Calculated properties

compound & system & functional & remark & result \\
\hline
α-cristobalite SiO₂(101) with a surface Si-H density of 4.9 nm⁻² & Mo(CO)6 adsorbed, 1.63 nm² periodic slab model & r²SCAN+rVV10 & - & change in the cell's dipole moment on adsorption (positive if its positive end points outward) -0.02 e Å; zero-point correction to the adsorption energy 0.01 eV; harmonic entropy of adsorption (250 °C, 1 bar) -163 J/(mol K) \\
pristine W(110) & H2O adsorbed on a full inhibitor layer of 1,3-dimethylimidazol-2-ylidene (bound by IMe → C5H7N2* + ½ H2; 3.4 per nm²), 1.48 nm² periodic slab model & r²SCAN+rVV10 & - & change in the cell's dipole moment on adsorption (positive if its positive end points outward) -0.13 e Å; change in work function on adsorption 0.15 eV; zero-point correction to the adsorption energy 0.06 eV; harmonic entropy of adsorption (250 °C, 1 bar) -124 J/(mol K) \\
pristine Cu(111) & dimethylbis(methylcyclopentadienyl)hafnium adsorbed, 1.48 nm² periodic slab model & r²SCAN+rVV10 & - & change in the cell's dipole moment on adsorption (positive if its positive end points outward) 0.90 e Å; change in work function on adsorption -1.10 eV; zero-point correction to the adsorption energy -0.05 eV; harmonic entropy of adsorption (250 °C, 1 bar) -175 J/(mol K) \\
β-Si₃N₄(0001) with 6.0 Si-H/nm² and 6.0 NH/nm² & tetrakis(dimethylamido)hafnium adsorbed, 1.50 nm² periodic slab model & r²SCAN+rVV10 & - & change in the cell's dipole moment on adsorption (positive if its positive end points outward) -0.01 e Å; zero-point correction to the adsorption energy 0.06 eV; harmonic entropy of adsorption (250 °C, 1 bar) -249 J/(mol K) \\
amorphous HfO2 with 6.7 OH per nm², carrying the product of O-H* + MoCp2H2 → O-MoH(C5H5)2* + H2 & H2 adsorbed, 1.19 nm² cell & r²SCAN+rVV10 & one patch of a glass that a learned potential made; the reference surface relaxed to a lower form & change in the cell's dipole moment on adsorption (positive if its positive end points outward) -0.03 e Å; zero-point correction to the adsorption energy 0.07 eV; harmonic entropy of adsorption (250 °C, 1 bar) -83 J/(mol K) \\
bare Co(0001) & trichloro(cyclopentadienyl)hafnium adsorbed, 0.84 nm² cell & r²SCAN+rVV10 & - & change in the cell's dipole moment on adsorption (positive if its positive end points outward) 0.56 e Å; change in work function on adsorption -1.20 eV; zero-point correction to the adsorption energy 0.00 eV; harmonic entropy of adsorption (250 °C, 1 bar) -199 J/(mol K) \\
Si(100)-(2×1), with one H on each dimer atom, carrying the product of Si-H* + Ru(tmm)(CO)3 → Si-Ru(CO)3(tmm·H)* & H2 adsorbed, 1.18 nm² periodic slab model & r²SCAN+rVV10 & the precursor's own reaction is doubtful & change in the cell's dipole moment on adsorption (positive if its positive end points outward) 0.00 e Å; zero-point correction to the adsorption energy 0.03 eV; harmonic entropy of adsorption (250 °C, 1 bar) -54 J/(mol K) \\
(3 OH + 1 H₂O) per 4 top Ga atoms on GaN(0001) & tetrakis(dimethylamido)hafnium adsorbed, 1.05 nm² periodic slab model & r²SCAN+rVV10 & a lower, reacted state exists; the polar slab has an unscreened field; the slab has a lower form & change in the cell's dipole moment on adsorption (positive if its positive end points outward) 0.05 e Å; zero-point correction to the adsorption energy 0.10 eV; harmonic entropy of adsorption (250 °C, 1 bar) -286 J/(mol K) \\
pristine Mo(110) & H2 adsorbed on a full inhibitor layer of trimethoxy(propyl)silane (bound by Si(nPr)(OMe)3 → SiC5H13O2* + CH2O* + ½ H2; 2.0 per nm²), 1.54 nm² periodic slab model & r²SCAN+rVV10 & - & change in the cell's dipole moment on adsorption (positive if its positive end points outward) 0.00 e Å; change in work function on adsorption 0.00 eV; zero-point correction to the adsorption energy 0.02 eV; harmonic entropy of adsorption (250 °C, 1 bar) -44 J/(mol K) \\
Mo native oxide, modeled as a-MoO₃ with 4.1 OH/nm² & (1,3-cyclohexadiene)(p-cymene)ruthenium adsorbed, 1.46 nm² periodic slab model & r²SCAN+rVV10 & one patch of a glass that a learned potential made & change in the cell's dipole moment on adsorption (positive if its positive end points outward) 1.83 e Å; zero-point correction to the adsorption energy 0.11 eV; harmonic entropy of adsorption (250 °C, 1 bar) -208 J/(mol K) \\
model Ru native oxide: disordered RuO₂ overlayer on Ru(0001), 3.8 OH per nm² & MoO2Br2 adsorbed, 1.57 nm² periodic slab model & r²SCAN+rVV10 & includes a change of the surface's moments; one patch of a glass that a learned potential made; the adsorbed molecule has a nearly broken bond & change in the cell's dipole moment on adsorption (positive if its positive end points outward) -0.25 e Å; change in work function on adsorption 0.30 eV; zero-point correction to the adsorption energy 0.04 eV; harmonic entropy of adsorption (250 °C, 1 bar) -207 J/(mol K) \\
TiN(111) ending in a complete oxygen layer at the would-be nitrogen sites, with every third O atom bonded to H & bis(acetylacetonato)dioxomolybdenum adsorbed, 1.62 nm² periodic slab model & r²SCAN+rVV10 & includes a rearrangement of the surface & change in the cell's dipole moment on adsorption (positive if its positive end points outward) 0.19 e Å; change in work function on adsorption -0.21 eV; zero-point correction to the adsorption energy 0.02 eV; harmonic entropy of adsorption (250 °C, 1 bar) -243 J/(mol K) \\
amorphous Al2O3 with 7.2 OH per nm², carrying the product of O-H* + Ru(C6H6)(chd) → O-Ru(C6H6)(chd·H)* & H2 adsorbed, 1.11 nm² cell & r²SCAN+rVV10 & one patch of a glass that a learned potential made; the slab has a lower form & change in the cell's dipole moment on adsorption (positive if its positive end points outward) -0.01 e Å; zero-point correction to the adsorption energy 0.06 eV; harmonic entropy of adsorption (250 °C, 1 bar) -79 J/(mol K) \\
pristine Ru(0001) & H2O adsorbed on a full inhibitor layer of diethyl sulfide (bound by Et2S → C2H5S* + C2H5*; 2.5 per nm²), 1.57 nm² periodic slab model & r²SCAN+rVV10 & the reference surface relaxed to a lower form & change in the cell's dipole moment on adsorption (positive if its positive end points outward) 0.02 e Å; change in work function on adsorption -0.03 eV; zero-point correction to the adsorption energy 0.08 eV; harmonic entropy of adsorption (250 °C, 1 bar) -145 J/(mol K) \\
bare cubic TaN(100), distorted & bis(tert-butylimido)bis(dimethylamido)molybdenum adsorbed, 1.54 nm² cell & r²SCAN+rVV10 & a structure isn't fully relaxed; the adsorbed molecule has a nearly broken bond; the ideal slab's distortion is peculiar to this cell & change in the cell's dipole moment on adsorption (positive if its positive end points outward) 0.55 e Å; change in work function on adsorption -0.72 eV; zero-point correction to the adsorption energy 0.13 eV \\
AlN(0001), with NH2 on three in four of the top Al atoms and NH3 on the rest, carrying the product of Ru(dmbd)(CO)3 → Ru(dmbd)(CO)2* + CO & H2 adsorbed, 1.00 nm² cell & r²SCAN+rVV10 & the polar slab has an unscreened field; the precursor's own reaction is doubtful & change in the cell's dipole moment on adsorption (positive if its positive end points outward) 0.01 e Å; zero-point correction to the adsorption energy 0.05 eV \\
amorphous WO3 with 4.1 OH per nm² (a model of tungsten's native oxide), carrying the product of O-H* + Ru(acac)2(CO)2 → O-Ru(acac)(CO)2* + Hacac & H2 adsorbed, 1.46 nm² periodic slab model & r²SCAN+rVV10 & one patch of a glass that a learned potential made; the precursor's own reaction is doubtful & change in the cell's dipole moment on adsorption (positive if its positive end points outward) 0.01 e Å; zero-point correction to the adsorption energy 0.08 eV; harmonic entropy of adsorption (250 °C, 1 bar) -87 J/(mol K) \\
Cu₂O(100) with 5.6 μ-OH per square nanometre (modelling native copper oxide) carrying the O-MoO₂Br* from O-H* + MoO₂Br₂ → O-MoO₂Br* + HBr & H2 adsorbed, 1.43 nm² periodic slab model & r²SCAN+rVV10 & - & change in the cell's dipole moment on adsorption (positive if its positive end points outward) 0.10 e Å; zero-point correction to the adsorption energy 0.05 eV; harmonic entropy of adsorption (250 °C, 1 bar) -65 J/(mol K) \\
bare W-terminated (0001) surface of WC & MoF6 adsorbed, 0.88 nm² periodic slab model & r²SCAN+rVV10 & - & change in the cell's dipole moment on adsorption (positive if its positive end points outward) -0.44 e Å; change in work function on adsorption 0.90 eV; zero-point correction to the adsorption energy -0.03 eV; harmonic entropy of adsorption (250 °C, 1 bar) -150 J/(mol K) \\